We ran r2SCAN on As3N5 in C2/c and found that its theoretical bandgap is 2.29 eV. When B2PAs in P3m1 is calculated with GW (G0W0@PBE), the theoretical bandgap is 1.64 eV. When SrPbHf2O6 in Imm2 (+1.5% (100) biaxial strain) is calculated with HSE06, the theoretical bandgap is 4.74 eV. We ran HSE12 on SrPb2SnTe4 in P4/mmm and found that its theoretical bandgap is 1.08 eV.